## AlMn in Pm-3m, substitutional Pt impurity at the Mn site (PtMn), 6.25% Pt substitution
r²SCAN results
remark: doubtful: the k-mesh, or the interpolation on it, may be too coarse
lattice volume change on a per-atom basis: 0.895 %